Computed values

* wurtzite GaN (#186), substitutional B on the Ga site, charge 0, C3v symmetry, local vibrational mode: the 4th highest of 4, in a phonon gap: r2SCAN meta-GGA (remark: its lab check passed, but had no case like this) harmonic wavenumber 454 cm-1, harmonic wavenumber (¹⁰B in place of ¹¹B at the defect's B) 458 cm-1
* free-standing (111) slab of monoclinic (P21/c) HfO2 with 5 cation layers, HCl adsorbed on both faces, 3 per 49 Å² on each: PBEsol on r2SCAN+rVV10 geometries (remark: not checked against measurements) surface energy (mean of both faces, relative to the crystal and free HCl at 0 K) 0.1 J/m2, energy relative to the bulk monoclinic (P21/c) phase and free HCl at 0 K 28.6 meV per cation, energy change from the bare film (per HCl taken up, negative if favorable) -1.321 eV
* normal-density amorphous SiO2 generated by bond switching, reaction Si-O + HF → Si-F + H-O of one molecule with one Si-O bond, one scissile bond of 1.64 Å selected for a low-lying transition state, with 4 O around the target Si and 2 Si around the leaving O, whose other bond is at 129° to it: PBE0-D3(BJ) on r2SCAN+rVV10 geometries (remark: the glass is a bond-switching model; the highest of 2 saddles) calculated gap of the cell at Γ (at the transition state) 8.24 eV
* Si substituting for Al at the metastable form of the coincidence interface of IrAl(110) with O-terminated α-quartz SiO2(0001), substituting for Al 0.3 Å from the interface plane, towards the SiO2, one solute atom per 1.27 nm², matched at 10:6 surface cells, rotated by 0°, SiO2 strained by 1.4% and -0.6%: r2SCAN meta-GGA (remark: not checked against measurements; an idealized interface, with no sites tried inside the SiO2; the partner has distorted; the clean interface may be only metastable; the host has moments that may be an artifact) segregation energy from a substitutional site in bulk IrAl (negative if bound) -1.27 eV
* gaseous CH3C(OH)CHCO: ωB97M-V//ωB97X-D3(BJ) (remark: not checked against measurements) adiabatic ionization energy 6.17 eV
* clean Si(111)-2×2 with adatoms, band of the Si-Si stretch of SiH2 bonded to Cl and Si (mixed with the motion of the slab's own bonds; one mode per cell) at the reacting site after the step SiH2Cl2(g) → SiH2Cl* + Cl* (at an adatom and the nearest rest atom (bare Si and bare Si)), 1.5 nm² supercell: DFT (PBEsol) (remark: not checked against measurements; the product may have lower forms; rough, from few k-points) infrared intensity (per cell, summed over both in-plane directions) 8.7 km/mol
* h-BN (#194), substitutional C on the B site, at the measured lattice, charge +1, atom: N with 1 C at 1.37 Å and 2 B at 1.49 Å, 1.4 Å from the defect: HSE06 ΔSCF on r2SCAN geometries (remark: such values missed their lab check) core-level N 1s binding-energy shift (relative to the perfect crystal) 2.67 eV
* otherwise hydrogen-covered Si0.5Ge0.5(001)-(2×1) surface, epitaxially strained to the Si lattice parameter (−2.0%), reaction Ge2H6(g) → GeH3* + GeH3* (dissociative adsorption; GeH3 goes to the Si atom and GeH3 to the Ge atom) at the two atoms of one dimer (bare Si and bare Ge), surface cell area 2.36 nm²: transition-state theory on RPBE//r2SCAN+rVV10 (remark: r2SCAN+rVV10 missed its lab check on barriers; a lower path may exist; one random arrangement of the alloy) log10 of the rate of crossing the barrier in s⁻¹ (from the gas at 1 Torr, per free site, 400 °C) -4.8, log10 of the rate of crossing the barrier in s⁻¹ (from the gas at 1 Torr, per free site, 600 °C) -3.3, log10 of the rate of crossing the barrier in s⁻¹ (from the gas at 1 Torr, per free site, 800 °C) -2.2, log10 of the rate of crossing the barrier in s⁻¹ (from the gas at 1 Torr, per free site, 1000 °C) -1.5
* a-InGaZnO (In:Ga:Zn = 2:1:2), In atom (bonded to 5 O and 1 H; to 6 O without the defect; 1.81 Å from the defect) at interstitial H (charge -1; as H on metal; nearest metals Zn at 1.7 Å, In at 1.8 Å, In at 2.4 Å, In at 3.1 Å and Zn at 3.6 Å): r2SCAN meta-GGA (remark: such values missed their lab check, which had only other elements; a learned potential made the glass; usually not the lowest form at this charge) quadrupole coupling C_Q of ¹¹⁵In 168 MHz, field-gradient asymmetry η 0.55
* H-transfer step from adsorbed CH3C(CH3)OH to the Ir(111) surface, CH3C(CH3)OH* → CH3C(CH3)O* + H*: harmonic transition-state theory on rev-vdW-DF2 (remark: this method missed its lab check on barriers) log10 of the forward rate constant in s⁻¹ (200 °C) 7.4, log10 of the forward rate constant in s⁻¹ (300 °C) 8.3, log10 of the forward rate constant in s⁻¹ (400 °C) 9.0, log10 of the backward rate constant in s⁻¹ (300 °C, per site at unit coverages) 6.7
* Si(001)-(2×1):H with a single C atom directly beneath the reaction site, reaction PH3(g) + H* → PH2* + H2(g) (exchange with a surface group; the two bonds swap partners) at a surface Si atom, surface cell area 2.36 nm²: RPBE//r2SCAN+rVV10 (remark: not checked against measurements) adsorption energy before reaction (negative if bound) 0.14 eV, reaction energy (from the separated reactants to the separated products) 0.05 eV, reaction energy (from the separated reactants to the adsorbed products, before desorption) 0.06 eV, desorption energy of the gaseous product -0.01 eV
* gas-phase dissociation SnCl2(PMe3) → SnCl2 + PMe3: ωB97M-V//ωB97X-D3(BJ) (remark: not checked against measurements) bond dissociation energy at 0 K 1.07 eV
* cubic Y2O3, O vacancy, total magnetic moment 0 μB for q = +2 and 1 μB for q = +1: DD-r2SCAN (remark: such values missed their lab check) emission width at 0 K (electron capture at charge +2) 0.51 eV
* reaction of HF with SiH(OH)2(SiH3) in water to give SiHF(OH)2 and SiH4, 1 M in pure H2O, no dissociation, no explicit solvent waters: LC-ωPBE-D3(BJ)/SMD//B3LYP-D4 (remark: checked against only a few measurements; the continuum hydrates HF too weakly) Gibbs energy of reaction at 25 °C -153.0 kJ/mol
* gas-phase reaction GeF4(AsH3) → GeF4 + AsH3: CCSD(T)//PBE0-D3(BJ) (remark: not checked against measurements; a ligand is only loosely held) bond dissociation enthalpy at 298 K 4.5 kJ/mol
* dissociation of V(O)H into VO and H in the gas phase: B2GP-PLYP-D3(BJ)//ωB97X-D3(BJ) (remark: not checked against measurements) bond dissociation energy at 0 K 2.39 eV
* otherwise uncovered (10-10) surface of AlN, reaction In(CH3)3(g) + NH2* → NH(In(CH3)2)* + CH4(g) (exchange with a surface group; the two bonds swap partners) at a surface Al atom, neighbouring N atom carrying H, lateral cell area 1.23 nm²: rev-vdW-DF2//r2SCAN+rVV10 (remark: not checked against measurements; the reference surface relaxed to a lower form; the surface rearranged as it relaxed) activation barrier (from the adsorbed state) 1.69 eV, transition-state energy (relative to the separated reactants) -0.40 eV
* chlorine on oxygen's site in a stack of monoclinic ZrO2(010) sandwiched between TiN(001) electrodes with 5.5 more oxygen atoms per nm², 2.1 angstrom from the electrode's outer atomic plane at interface no. 1, bonding partners 1 Ti and 2 Zr, 9.2×10¹³ per square centimetre: r2SCAN meta-GGA (remark: one site in one model; only its sign was checked against measurements) shift of the electron barrier (positive if the effective work function rises) -0.06 eV
* the aqueous cleavage of the Si-N bond of Si(NHSiH3)2(NH2)-NHSiH3 (a cluster model of silicon nitride) by water (helped by H3PO4), 3 further explicit waters, etchant at 1 mol/L, associative path: r2SCAN-D4/SMD//B3LYP-D4 (remark: this method missed its lab check; probably overstates the barrier, as another protonated group would leave first; another path, with a much lower barrier, may be taken instead; ωB97M-V's Si-N barriers are far below those from measured etch rates) Gibbs energy barrier at 25 °C (largest rise from the reactants or any minimum reached first, even off the path) 53.2 kJ/mol, log10 of the Eyring rate per bond in s⁻¹ (25 °C, 1 mol/L of etchant) 3.5
* hydrolysis of the Si–Cl bond of SiCl2(OH)-Cl in water, +3 explicit H2O, pure H2O, associative: r2SCAN-D4/SMD//B3LYP-D4 (remark: this method missed its lab check) Gibbs energy barrier at 25 °C (largest rise from the reactants or any minimum reached first) 34.9 kJ/mol, log10 of the Eyring rate per bond in s⁻¹ (25 °C, in pure water) 6.7
* β-Si3N4(0001) termination carrying 6.0 NH2 + 6.0 NH per nm², C atom (bonded to 3 H and C; one of 3 alike) of intact adsorbed GaEt3, surface coverage 0.67 nm⁻²: PBEsol ΔSCF on r2SCAN+rVV10 geometries (remark: its lab check passed, but had no case like this) core-level C 1s binding energy (from the vacuum level of the adsorbate-free surface, calibrated to one measured line) 288.45 eV
* amorphous In-Ga mixed oxide with a molar In-to-Ga ratio of 1:5, O atom (neighbours Ga at 1.83 Å (which has 4 O), Ga at 1.90 Å (4 O), Ga at 2.01 Å (4 O); 2.27 Å from the defect) at an O vacancy holding one H (charge +1; as H on metal; the missing O was bonded to 3 Ga; nearest metals Ga at 1.8 Å, Ga at 1.8 Å, Ga at 2.2 Å, Ga at 3.5 Å and Ga at 3.9 Å): HSE06 on r2SCAN geometries (remark: such values missed their lab check; a learned potential made the glass) quadrupole coupling C_Q of ¹⁷O 5.68 MHz, field-gradient asymmetry η 0.61
* bixbyite In2O3 (#206), As in an interstitial position, defect charge +3, concentration 1e20 cm⁻³, carrier-phonon scattering not included: PBEsol (partly with r2SCAN force constants) + T-matrix and Boltzmann transport (remark: the same calculation in r2SCAN missed its lab check on dopants that give free carriers; the defect's scattering is probably a little low; rough, as an atom is too loosely held to be harmonic) mean phonon-defect scattering rate (0.5 THz) 10 ns⁻¹, mean phonon-defect scattering rate (1 THz) 400 ns⁻¹, mean phonon-defect scattering rate (1.5 THz) 110 ns⁻¹, mean phonon-defect scattering rate (2 THz) 120 ns⁻¹, mean phonon-defect scattering rate (3 THz) 140 ns⁻¹, mean phonon-defect scattering rate (4 THz) 140 ns⁻¹
* gaseous FCN, name: cyanogen fluoride: ωB97X-D3(BJ) harmonic wavenumber (mode 1 of 4 in ascending order) 501 cm-1, harmonic wavenumber (mode 2 of 4 in ascending order) 501 cm-1, harmonic wavenumber (mode 3 of 4 in ascending order) 1112 cm-1, harmonic wavenumber (mode 4 of 4 in ascending order) 2454 cm-1